Relaxed structures from a DFT study of O on As's site in AlAs (F-43m)

They can include metastable forms and reference structures, such as a clean host or a free molecule. Learned potentials proposed many of the starting structures, and made any amorphous part.

A periodic cell (Al108As107O, charge -1), relaxed in HSE06:
216
Lattice="0 0 17.0359 0 17.0361 0 -17.0361 0 0" pbc="T T T"
Al -11.368 0.012 0.001
Al -8.526 2.823 0.006
Al -14.223 2.867 0.006
Al -11.344 5.69 0.016
Al -0.088 5.732 0.007
Al -14.206 8.517 0.005
Al -8.457 8.521 0.023
Al -11.338 11.339 0.002
Al -8.531 14.196 -0.001
Al -2.84 14.191 0.001
Al -17.031 17.033 0.002
Al -5.682 17.024 0.005
Al -5.528 5.643 0.34
Al -3.109 8.713 0.269
As -15.643 1.445 1.427
As -9.946 1.413 1.43
As -4.268 1.403 1.429
As -12.781 4.268 1.422
As -1.514 4.299 1.423
As -15.641 7.103 1.418
As -9.905 7.089 1.426
As -6.951 9.828 1.425
As -12.772 9.927 1.42
As -1.37 10.029 1.409
As -9.897 12.731 1.426
As -15.59 12.8 1.422
As -4.251 12.764 1.412
As -12.765 15.618 1.428
As -7.103 15.605 1.423
As -1.416 15.614 1.419
As -7.133 4.198 1.469
O -4.578 6.362 1.739
Al -5.022 8.237 2.183
Al -3.179 5.643 2.689
Al -14.201 0.015 2.838
Al -11.354 2.853 2.844
Al -0.055 2.875 2.835
Al -14.211 5.69 2.832
Al -11.337 8.504 2.83
Al -0.059 8.519 2.815
Al -14.206 11.337 2.836
Al -8.426 11.267 2.804
Al -17.027 14.203 2.842
Al -11.343 14.16 2.832
Al -5.669 14.177 2.829
Al -8.533 17.011 2.844
Al -2.844 17.024 2.843
Al -5.715 2.781 2.876
Al -8.464 5.703 2.89
Al -2.815 11.362 2.864
As -1.587 7.054 4.103
As -6.895 7.174 4.056
As -4.265 9.829 4.112
As -15.64 4.269 4.246
As -15.643 9.916 4.249
As -9.898 9.91 4.24
As -7.082 12.746 4.242
As -12.779 1.431 4.262
As -7.13 1.373 4.291
As -1.425 1.413 4.261
As -4.308 4.198 4.294
As -9.932 4.267 4.264
As -12.777 7.096 4.254
As -12.772 12.75 4.256
As -1.407 12.801 4.275
As -15.606 15.622 4.263
As -9.946 15.589 4.264
As -4.262 15.605 4.264
Al -5.729 5.703 5.625
Al -0.096 5.694 5.587
Al -8.397 8.457 5.557
Al -2.862 8.521 5.618
Al -5.643 11.267 5.587
Al -17.033 0.002 5.681
Al -8.529 2.839 5.689
Al -2.845 2.823 5.687
Al -14.211 2.854 5.675
Al -11.351 5.682 5.68
Al -14.21 8.51 5.667
Al -11.331 11.325 5.659
Al -0.003 11.352 5.676
Al -14.187 14.185 5.673
Al -8.506 14.163 5.667
Al -2.838 14.196 5.691
Al -11.36 17.031 5.676
Al -5.683 17.011 5.693
As -15.667 7.082 7.048
As -9.886 7.108 7.047
As -15.621 1.43 7.103
As -9.946 1.415 7.107
As -4.269 1.413 7.106
As -12.785 4.268 7.1
As -7.103 4.267 7.092
As -1.433 4.267 7.085
As -4.265 7.089 7.065
As -12.77 9.92 7.085
As -7.08 9.91 7.058
As -1.43 9.916 7.073
As -4.266 12.731 7.058
As -15.611 12.769 7.096
As -9.932 12.755 7.093
As -12.777 15.611 7.099
As -7.103 15.589 7.106
As -1.42 15.625 7.109
Al -14.197 0.003 8.516
Al -2.84 0.012 8.528
Al -11.363 2.846 8.524
Al -5.683 2.853 8.515
Al -0.007 2.861 8.516
Al -14.223 5.689 8.504
Al -8.519 5.682 8.512
Al -2.855 5.69 8.505
Al -11.331 8.502 8.492
Al -5.67 8.504 8.498
Al -0.011 8.51 8.502
Al -14.186 11.345 8.509
Al -8.498 11.325 8.492
Al -2.841 11.339 8.499
Al -17.032 14.193 8.515
Al -11.349 14.186 8.51
Al -5.671 14.16 8.504
Al -8.516 17.031 8.52
As -12.782 1.425 9.943
As -7.102 1.431 9.94
As -1.427 1.446 9.949
As -15.63 4.277 9.95
As -9.94 4.268 9.946
As -4.261 4.268 9.941
As -12.775 7.098 9.935
As -7.093 7.096 9.937
As -1.428 7.098 9.937
As -15.613 9.925 9.924
As -9.924 9.92 9.931
As -4.26 9.927 9.933
As -7.096 12.75 9.933
As -12.772 12.771 9.933
As -1.42 12.766 9.924
As -15.617 15.62 9.937
As -9.938 15.611 9.938
As -4.268 15.618 9.926
Al -17.029 11.348 11.348
Al -11.348 11.345 11.346
Al -8.512 14.185 11.348
Al -2.837 14.204 11.334
Al -11.356 0.003 11.357
Al -5.677 0.015 11.362
Al 0.001 0.017 11.353
Al -14.199 2.855 11.36
Al -8.515 2.854 11.371
Al -2.845 2.867 11.383
Al -11.343 5.689 11.383
Al -5.671 5.69 11.371
Al -0.018 5.693 11.383
Al -14.212 8.51 11.372
Al -8.506 8.51 11.371
Al -2.844 8.517 11.367
Al -5.675 11.337 11.366
Al -14.191 14.197 11.352
As -15.621 1.437 12.781
As -9.943 1.43 12.781
As -4.266 1.445 12.803
As -12.789 4.277 12.79
As -7.085 4.269 12.801
As -1.445 4.296 12.825
As -15.663 7.123 12.824
As -9.887 7.082 12.828
As -4.258 7.103 12.802
As -12.764 9.925 12.774
As -7.088 9.916 12.804
As -1.416 9.942 12.774
As -15.609 12.775 12.769
As -9.935 12.769 12.771
As -4.261 12.8 12.751
As -12.777 15.62 12.778
As -7.102 15.622 12.766
As -1.418 15.623 12.761
Al -14.192 0.017 14.196
Al -8.52 0.002 14.194
Al -11.356 2.861 14.203
Al -0.009 2.857 14.206
Al -14.222 5.693 14.215
Al -11.342 8.51 14.208
Al -14.188 11.348 14.189
Al -8.516 11.352 14.2
Al -2.822 11.4 14.162
Al -17.024 14.212 14.184
Al -11.354 14.193 14.193
Al -5.681 14.203 14.187
Al -2.841 17.033 14.192
Al -5.675 2.875 14.252
Al -8.426 5.694 14.293
Al -2.846 5.732 14.285
Al -5.654 8.519 14.256
Al -0.086 8.52 14.283
As -12.788 1.446 15.624
As -7.1 1.413 15.622
As -1.414 1.405 15.611
As -15.664 4.296 15.642
As -9.925 4.267 15.63
As -12.777 7.098 15.625
As -15.614 9.942 15.613
As -9.912 9.916 15.626
As -4.248 10.029 15.566
As -12.764 12.766 15.616
As -7.114 12.801 15.604
As -1.404 12.803 15.601
As -15.601 15.623 15.614
As -9.949 15.625 15.617
As -4.259 15.614 15.613
As -4.262 4.299 15.71
As -6.942 7.054 15.783
As -1.588 7.221 15.784
Al -2.836 2.811 17.033
Al -17.002 11.4 17.019
Al -5.703 11.362 17.012
Al -14.173 14.204 17.033

A periodic cell (Al108As107O, charge +1), relaxed in HSE06:
216
Lattice="0 0 17.0359 0 17.0361 0 -17.0361 0 0" pbc="T T T"
Al -8.505 2.836 0.004
Al -2.839 2.837 0.033
Al -5.674 5.669 0.006
Al -14.2 8.531 0.004
Al -8.506 8.529 0.005
Al -2.837 8.52 0.011
Al -11.367 11.362 0.006
Al -5.659 11.377 0.008
Al -0.005 11.372 0.005
Al -14.199 14.197 0.033
Al -8.516 14.198 0.011
Al -5.664 17.03 0.005
Al -2.695 14.341 0.36
As -4.135 1.279 1.431
As -9.932 1.417 1.42
As -15.567 1.469 1.437
As -7.053 4.212 1.43
As -12.756 4.28 1.425
As -1.415 4.269 1.416
As -15.618 7.104 1.42
As -9.927 7.109 1.429
As -4.26 7.096 1.421
As -1.427 9.947 1.427
As -12.823 9.983 1.43
As -7.084 9.952 1.426
As -9.94 12.776 1.421
As -15.757 12.901 1.431
As -12.767 15.62 1.416
As -7.089 15.609 1.427
As -4.245 12.79 1.464
O -1.757 15.279 1.757
Al -0.36 14.34 2.695
Al -2.695 16.676 2.695
Al -11.358 2.828 2.838
Al -5.606 2.76 2.832
Al -0.033 2.837 2.839
Al -14.208 5.677 2.838
Al -8.502 5.653 2.834
Al -2.842 5.68 2.842
Al -11.383 8.534 2.834
Al -5.688 8.506 2.843
Al -0.011 8.52 2.838
Al -8.53 11.348 2.843
Al -14.276 11.429 2.832
Al -11.355 14.194 2.842
Al -14.199 17.003 2.839
Al -8.516 17.025 2.838
Al -2.869 11.327 2.869
Al -5.709 14.167 2.869
As -1.431 1.279 4.135
As -15.757 15.605 4.135
As -7.085 1.404 4.249
As -4.245 4.233 4.246
As -15.632 9.951 4.248
As -12.802 12.79 4.245
As -1.464 12.79 4.245
As -4.245 15.571 4.245
As -12.794 1.407 4.251
As -15.628 4.242 4.251
As -9.938 4.248 4.255
As -12.788 7.098 4.255
As -7.101 7.082 4.261
As -1.421 7.096 4.26
As -9.954 9.935 4.261
As -4.28 9.912 4.28
As -7.124 12.756 4.28
As -9.94 15.614 4.26
Al -2.832 2.76 5.606
Al -14.276 14.204 5.606
Al -14.203 2.833 5.677
Al -8.509 2.83 5.669
Al -11.358 5.678 5.671
Al -5.673 5.659 5.673
Al -0.006 5.669 5.674
Al -14.206 8.526 5.669
Al -8.526 8.51 5.678
Al -2.842 8.506 5.688
Al -5.694 11.342 5.694
Al -11.377 11.363 5.673
Al -0.008 11.377 5.659
Al -8.53 14.193 5.688
Al -2.869 14.167 5.709
Al -11.367 17.03 5.674
Al -5.659 17.028 5.659
Al -0.005 17.03 5.664
As -15.625 1.41 7.087
As -9.935 1.411 7.088
As -4.248 1.404 7.085
As -7.096 4.248 7.096
As -1.43 4.212 7.053
As -12.779 4.257 7.088
As -15.625 7.101 7.088
As -9.943 7.093 7.098
As -4.26 7.082 7.101
As -12.788 9.94 7.096
As -7.11 9.926 7.11
As -1.426 9.952 7.084
As -15.632 12.787 7.085
As -9.954 12.775 7.101
As -4.28 12.756 7.124
As -12.823 15.606 7.053
As -7.084 15.61 7.084
As -1.427 15.609 7.089
Al -11.35 2.84 8.506
Al -5.669 2.83 8.509
Al -0.004 2.836 8.505
Al -14.196 5.685 8.506
Al -8.515 5.676 8.515
Al -2.834 5.653 8.502
Al -11.36 8.521 8.515
Al -5.677 8.51 8.526
Al -0.005 8.529 8.507
Al -2.842 11.348 8.53
Al -14.206 11.367 8.509
Al -8.526 11.358 8.526
Al -11.383 14.202 8.502
Al -5.688 14.193 8.53
Al -0.01 14.198 8.516
Al -14.2 17.031 8.505
Al -8.507 17.031 8.507
Al -2.837 17.025 8.516
As -12.772 1.416 9.921
As -7.088 1.411 9.935
As -1.42 1.417 9.932
As -4.255 4.248 9.938
As -15.62 4.264 9.921
As -9.934 4.256 9.934
As -12.78 7.102 9.934
As -7.098 7.093 9.943
As -1.428 7.109 9.927
As -15.625 9.948 9.935
As -9.943 9.938 9.943
As -12.788 12.781 9.938
As -1.421 12.776 9.94
As -15.618 15.616 9.932
As -9.927 15.607 9.927
As -4.26 15.614 9.94
As -4.26 9.935 9.954
As -7.101 12.775 9.954
Al -17.031 0.004 11.344
Al -11.338 0.005 11.338
Al -14.183 2.853 11.334
Al -17.031 5.698 11.338
Al -11.35 5.686 11.35
Al -8.506 2.84 11.35
Al -2.838 2.828 11.359
Al -5.671 5.678 11.358
Al -14.196 8.53 11.35
Al -8.515 8.521 11.36
Al -2.834 8.534 11.383
Al -11.358 11.365 11.358
Al -5.673 11.363 11.377
Al -0.006 11.362 11.367
Al -14.208 14.198 11.358
Al -8.502 14.202 11.383
Al -2.842 14.194 11.355
Al -5.674 17.03 11.367
As -15.605 1.431 12.756
As -9.921 1.416 12.772
As -4.251 1.407 12.794
As -12.77 4.266 12.77
As -7.088 4.256 12.779
As -1.425 4.28 12.756
As -15.62 7.114 12.772
As -9.934 7.102 12.78
As -4.254 7.098 12.788
As -12.779 9.948 12.779
As -7.096 9.94 12.788
As -1.43 9.983 12.823
As -15.628 12.785 12.794
As -9.938 12.781 12.788
As -4.245 12.79 12.802
As -12.756 15.611 12.756
As -7.053 15.606 12.823
As -1.416 15.62 12.767
Al -14.145 0.029 14.145
Al -17.007 2.891 14.145
Al -5.677 2.833 14.203
Al -11.334 2.853 14.183
Al -14.183 5.702 14.183
Al -8.506 5.685 14.196
Al -2.838 5.677 14.208
Al -11.35 8.53 14.196
Al -5.669 8.526 14.206
Al -0.004 8.531 14.2
Al -14.203 11.359 14.203
Al -8.509 11.367 14.206
Al -11.358 14.198 14.208
Al -0.033 14.197 14.199
Al -8.505 17.031 14.2
Al -2.839 17.003 14.199
Al -2.832 11.429 14.276
Al -5.606 14.204 14.276
As -12.756 1.431 15.605
As -7.087 1.41 15.625
As -1.437 1.469 15.567
As -4.251 4.242 15.628
As -15.605 4.28 15.605
As -9.921 4.264 15.62
As -12.772 7.114 15.62
As -7.088 7.101 15.625
As -1.42 7.104 15.618
As -15.625 9.948 15.625
As -9.935 9.948 15.625
As -4.248 9.951 15.632
As -12.794 12.785 15.628
As -7.085 12.787 15.632
As -15.567 15.599 15.567
As -9.932 15.616 15.618
As -1.431 12.901 15.757
As -4.135 15.605 15.757
Al -16.687 0.349 16.686
Al -11.344 0.004 17.031
Al -14.145 2.891 17.007
Al -17.031 5.692 17.031
Al -11.338 5.698 17.031

A periodic cell (Al108As107O, net moment 1 μB), relaxed in HSE06:
216
Lattice="0 0 17.0359 0 17.0361 0 -17.0361 0 0" pbc="T T T"
Al -8.505 2.835 0.002
Al -2.82 2.81 0.002
Al -5.669 5.667 0.002
Al -14.201 8.531 0.002
Al -8.506 8.53 0.003
Al -2.835 8.521 0.008
Al -11.369 11.367 0.002
Al -5.658 11.378 0.009
Al -0.005 11.38 0.005
Al -14.226 14.216 0.002
Al -8.515 14.201 0.008
Al -5.656 17.031 0.005
Al -2.683 14.353 0.358
As -4.134 1.284 1.43
As -9.934 1.418 1.418
As -15.585 1.451 1.389
As -7.053 4.215 1.427
As -12.761 4.275 1.413
As -1.413 4.251 1.412
As -15.619 7.102 1.418
As -9.926 7.11 1.425
As -4.256 7.094 1.42
As -1.426 9.948 1.425
As -12.821 9.984 1.427
As -7.085 9.951 1.424
As -9.942 12.78 1.42
As -15.752 12.903 1.43
As -12.785 15.623 1.412
As -7.088 15.61 1.425
As -4.245 12.791 1.451
O -1.832 15.204 1.831
Al -0.358 14.353 2.682
Al -2.683 16.678 2.682
Al -11.364 2.832 2.832
Al -5.601 2.759 2.824
Al -0.002 2.81 2.82
Al -14.205 5.672 2.832
Al -8.501 5.655 2.831
Al -2.832 5.67 2.831
Al -11.381 8.535 2.831
Al -5.683 8.507 2.839
Al -0.009 8.521 2.834
Al -14.278 11.435 2.824
Al -8.529 11.353 2.839
Al -11.366 14.204 2.831
Al -14.226 17.034 2.82
Al -8.515 17.028 2.834
Al -2.866 11.339 2.865
Al -5.698 14.171 2.865
As -1.43 1.284 4.133
As -15.752 15.606 4.133
As -12.794 1.408 4.246
As -7.083 1.406 4.246
As -15.628 4.242 4.246
As -4.243 4.234 4.243
As -15.63 9.953 4.246
As -12.802 12.793 4.243
As -1.452 12.791 4.244
As -4.245 15.585 4.245
As -9.938 4.25 4.251
As -12.786 7.099 4.251
As -7.099 7.084 4.258
As -1.42 7.094 4.256
As -9.952 9.937 4.258
As -4.276 9.916 4.275
As -7.12 12.76 4.275
As -9.942 15.616 4.256
Al -2.825 2.759 5.601
Al -14.278 14.212 5.601
Al -14.201 2.835 5.67
Al -8.508 2.831 5.665
Al -11.357 5.679 5.667
Al -5.669 5.659 5.669
Al -0.002 5.667 5.669
Al -14.205 8.528 5.665
Al -8.524 8.513 5.674
Al -2.84 8.507 5.683
Al -5.69 11.346 5.69
Al -11.377 11.367 5.669
Al -0.009 11.378 5.658
Al -8.529 14.196 5.683
Al -2.866 14.171 5.697
Al -11.369 17.034 5.669
Al -5.658 17.027 5.658
Al -0.005 17.031 5.655
As -15.624 1.412 7.083
As -9.934 1.413 7.085
As -4.247 1.406 7.083
As -7.094 4.25 7.093
As -1.428 4.215 7.052
As -12.778 4.259 7.086
As -15.624 7.102 7.085
As -9.941 7.095 7.095
As -4.259 7.084 7.098
As -12.786 9.942 7.093
As -7.108 9.928 7.107
As -1.425 9.951 7.084
As -15.63 12.789 7.083
As -9.952 12.778 7.098
As -4.276 12.76 7.119
As -12.822 15.608 7.052
As -7.085 15.611 7.084
As -1.426 15.61 7.087
Al -11.35 2.84 8.504
Al -5.666 2.831 8.508
Al -0.003 2.835 8.505
Al -14.196 5.686 8.504
Al -8.513 5.677 8.512
Al -2.831 5.655 8.501
Al -11.359 8.523 8.512
Al -5.675 8.513 8.523
Al -0.003 8.53 8.506
Al -14.205 11.371 8.508
Al -8.524 11.361 8.523
Al -2.84 11.353 8.528
Al -11.381 14.205 8.501
Al -5.683 14.196 8.528
Al -0.008 14.201 8.515
Al -14.201 17.034 8.505
Al -8.506 17.033 8.506
Al -2.835 17.028 8.515
As -12.771 1.418 9.92
As -7.086 1.413 9.933
As -1.418 1.418 9.934
As -4.251 4.25 9.937
As -15.618 4.265 9.92
As -9.932 4.258 9.932
As -12.778 7.104 9.932
As -7.096 7.095 9.94
As -1.426 7.11 9.926
As -9.941 9.94 9.94
As -15.624 9.951 9.933
As -12.786 12.785 9.937
As -1.42 12.78 9.941
As -15.619 15.618 9.934
As -9.926 15.61 9.926
As -4.256 15.616 9.941
As -4.259 9.937 9.952
As -7.099 12.778 9.952
Al -11.341 0.004 11.341
Al -8.504 2.84 11.35
Al -14.186 2.85 11.336
Al -17.032 5.695 11.341
Al -11.35 5.686 11.349
Al -14.196 8.532 11.35
Al -17.032 0.004 11.356
Al -2.833 2.832 11.363
Al -5.668 5.679 11.357
Al -8.513 8.523 11.359
Al -2.831 8.535 11.381
Al -11.357 11.368 11.357
Al -5.669 11.367 11.377
Al -0.002 11.367 11.368
Al -14.204 14.203 11.363
Al -8.501 14.205 11.381
Al -2.832 14.204 11.365
Al -5.669 17.034 11.368
As -15.603 1.433 12.756
As -9.921 1.418 12.77
As -4.247 1.408 12.793
As -12.769 4.267 12.768
As -7.087 4.259 12.777
As -1.414 4.275 12.761
As -15.618 7.116 12.77
As -9.932 7.104 12.777
As -4.251 7.099 12.786
As -12.778 9.949 12.777
As -7.094 9.942 12.786
As -1.428 9.983 12.821
As -15.628 12.789 12.793
As -9.938 12.785 12.786
As -4.243 12.793 12.801
As -12.761 15.622 12.761
As -7.053 15.608 12.821
As -1.413 15.623 12.784
Al -14.169 0.025 14.169
Al -5.671 2.835 14.201
Al -17.011 2.867 14.169
Al -11.337 2.85 14.185
Al -14.186 5.699 14.185
Al -8.504 5.686 14.195
Al -2.833 5.672 14.204
Al -11.35 8.532 14.195
Al -5.666 8.528 14.204
Al -0.003 8.531 14.201
Al -14.201 11.366 14.201
Al -8.508 11.371 14.204
Al -11.364 14.203 14.204
Al -0.002 14.216 14.225
Al -8.505 17.034 14.201
Al -2.82 17.034 14.225
Al -2.825 11.435 14.277
Al -5.601 14.212 14.277
As -12.757 1.433 15.602
As -7.084 1.412 15.623
As -1.39 1.451 15.585
As -4.247 4.242 15.627
As -15.603 4.279 15.602
As -9.921 4.265 15.617
As -12.771 7.116 15.617
As -7.085 7.102 15.623
As -1.418 7.102 15.618
As -15.624 9.952 15.623
As -9.934 9.951 15.623
As -4.247 9.953 15.629
As -12.794 12.789 15.627
As -7.083 12.789 15.629
As -15.585 15.646 15.584
As -9.934 15.618 15.618
As -1.43 12.903 15.751
As -4.134 15.606 15.751
Al -11.357 0.004 17.032
Al -16.985 0.051 16.984
Al -14.17 2.867 17.01
Al -17.032 5.68 17.032
Al -11.341 5.695 17.032

A periodic cell (Al108As107O, net moment 1 μB), relaxed in HSE06:
216
Lattice="0 0 17.0359 0 17.0361 0 -17.0361 0 0" pbc="T T T"
Al -11.345 0.007 0.002
Al -0.004 0.008 0.002
Al -14.208 2.844 0.001
Al -8.497 2.855 0.008
Al -2.844 2.858 0.005
Al -11.354 5.679 0.008
Al -0.029 5.693 0.001
Al -8.495 8.508 0.005
Al -11.344 11.348 0.002
Al -5.659 11.323 0.002
Al -8.508 14.181 0.001
Al -5.674 17.034 0.008
Al -5.522 5.831 0.357
As -9.924 1.429 1.424
As -4.265 1.426 1.425
As -15.66 1.461 1.427
As -12.781 4.257 1.42
As -1.555 4.38 1.429
As -15.624 7.101 1.412
As -9.927 7.088 1.425
As -6.972 9.798 1.429
As -12.773 9.931 1.417
As -1.388 9.964 1.389
As -9.892 12.728 1.427
As -15.6 12.788 1.413
As -4.252 12.765 1.412
As -12.765 15.623 1.425
As -7.095 15.608 1.42
As -1.421 15.615 1.417
As -7.084 4.268 1.451
O -4.671 6.681 1.831
Al -3.197 5.831 2.682
Al -5.522 8.155 2.682
Al -14.22 0.012 2.83
Al -11.368 2.83 2.839
Al -0.08 2.912 2.824
Al -14.205 5.682 2.831
Al -11.354 8.505 2.834
Al -0.029 8.511 2.819
Al -14.203 11.345 2.832
Al -8.44 11.272 2.824
Al -2.841 11.323 2.819
Al -11.34 14.168 2.83
Al -5.671 14.184 2.831
Al -0.007 14.186 2.832
Al -8.522 17.021 2.839
Al -2.847 17.034 2.834
Al -5.704 2.816 2.865
Al -8.536 5.648 2.865
As -1.555 7.083 4.133
As -4.269 9.798 4.133
As -1.432 1.43 4.246
As -15.641 4.27 4.242
As -4.29 4.268 4.244
As -7.084 7.062 4.244
As -15.633 9.922 4.246
As -9.922 9.92 4.246
As -7.082 12.747 4.242
As -1.431 12.756 4.246
As -12.791 1.415 4.258
As -7.115 1.393 4.275
As -9.959 4.238 4.275
As -12.781 7.093 4.255
As -12.776 12.763 4.251
As -15.625 15.612 4.251
As -9.938 15.597 4.258
As -4.259 15.608 4.255
Al -0.08 5.689 5.6
Al -5.663 11.272 5.6
Al -0.007 0.005 5.665
Al -14.216 2.844 5.668
Al -8.529 2.823 5.689
Al -2.848 2.855 5.657
Al -5.704 5.648 5.697
Al -11.368 5.674 5.683
Al -14.208 8.511 5.669
Al -8.497 8.504 5.657
Al -2.844 8.508 5.655
Al -11.347 11.345 5.665
Al -0.004 11.348 5.67
Al -14.196 14.192 5.667
Al -8.508 14.172 5.668
Al -2.841 14.181 5.669
Al -11.362 17.026 5.674
Al -5.679 17.021 5.683
As -15.625 1.42 7.093
As -9.947 1.406 7.107
As -4.264 1.429 7.084
As -7.115 4.238 7.119
As -12.791 4.255 7.098
As -1.432 4.267 7.082
As -15.66 7.086 7.052
As -9.924 7.089 7.084
As -4.265 7.088 7.087
As -12.773 9.926 7.085
As -7.086 9.92 7.082
As -1.427 9.925 7.083
As -4.267 12.728 7.052
As -15.617 12.772 7.086
As -9.933 12.763 7.093
As -12.78 15.609 7.095
As -7.097 15.597 7.098
As -1.426 15.616 7.085
Al -14.198 0.001 8.512
Al -2.842 0.007 8.505
Al -11.362 2.839 8.523
Al -5.679 2.83 8.528
Al -0.007 2.848 8.507
Al -14.22 5.682 8.5
Al -8.522 5.674 8.528
Al -2.847 5.679 8.514
Al -11.345 8.51 8.505
Al -5.674 8.505 8.514
Al -0.004 8.511 8.504
Al -8.504 11.345 8.507
Al -2.841 11.348 8.504
Al -14.189 11.354 8.503
Al -11.352 14.19 8.512
Al -5.67 14.168 8.5
Al 0.001 14.199 8.503
Al -8.514 17.026 8.523
As -12.78 1.418 9.94
As -1.426 1.428 9.933
As -15.625 4.262 9.937
As -4.259 4.257 9.941
As -12.765 7.088 9.926
As -7.095 7.093 9.941
As -1.421 7.095 9.933
As -15.61 9.932 9.92
As -9.924 9.926 9.933
As -4.257 9.931 9.933
As -12.771 12.772 9.931
As -7.09 12.763 9.937
As -1.421 12.779 9.92
As -15.617 15.617 9.931
As -9.935 15.609 9.94
As -4.265 15.623 9.926
As -7.097 1.415 9.951
As -9.938 4.255 9.951
Al 0.001 0.009 11.349
Al -14.18 8.517 11.34
Al -17.025 11.364 11.336
Al -11.343 11.354 11.349
Al -14.189 14.2 11.349
Al -2.835 14.208 11.34
Al -11.352 0.001 11.358
Al -5.67 0.012 11.38
Al -14.196 2.846 11.356
Al -8.508 2.844 11.376
Al -2.841 2.844 11.368
Al -11.34 5.682 11.38
Al -5.671 5.682 11.365
Al -0.007 5.681 11.363
Al -8.508 8.511 11.368
Al -2.835 8.517 11.356
Al -5.672 11.345 11.363
Al -8.507 14.192 11.356
As -15.617 1.427 12.777
As -9.933 1.42 12.785
As -4.267 1.461 12.821
As -12.776 4.262 12.785
As -7.082 4.27 12.801
As -1.431 4.267 12.793
As -15.6 7.1 12.761
As -9.892 7.086 12.821
As -4.252 7.101 12.784
As -12.76 9.932 12.77
As -7.086 9.922 12.793
As -1.406 9.947 12.756
As -15.608 12.781 12.768
As -9.926 12.772 12.777
As -4.253 12.788 12.761
As -12.771 15.617 12.777
As -7.09 15.612 12.786
As -1.421 15.629 12.77
Al -14.189 0.009 14.195
Al -8.504 0.005 14.204
Al -2.841 0.008 14.201
Al -11.347 2.848 14.204
Al -0.004 2.843 14.2
Al -14.203 5.681 14.204
Al -2.841 5.693 14.225
Al -17.008 8.539 14.169
Al -11.344 8.511 14.201
Al -5.659 8.511 14.225
Al -8.509 11.348 14.2
Al -14.176 11.364 14.185
Al -2.814 11.38 14.169
Al -17.025 14.213 14.185
Al -11.343 14.199 14.195
Al -5.672 14.186 14.204
Al -5.664 2.912 14.277
Al -8.44 5.689 14.277
As -12.773 1.428 15.623
As -7.086 1.43 15.629
As -1.427 1.43 15.623
As -15.633 4.267 15.627
As -9.922 4.267 15.629
As -12.773 7.095 15.618
As -1.388 7.124 15.584
As -15.596 9.947 15.602
As -9.923 9.925 15.623
As -4.229 9.964 15.584
As -12.76 12.779 15.617
As -7.086 12.756 15.627
As -1.406 12.793 15.602
As -15.61 15.629 15.617
As -9.924 15.616 15.623
As -4.257 15.615 15.618
As -4.269 4.38 15.751
As -6.972 7.083 15.751
Al -14.195 8.517 17.031
Al -2.787 8.565 16.984
Al -17.008 11.38 17.01
Al -14.18 14.208 17.031
Al -2.835 14.193 17.031
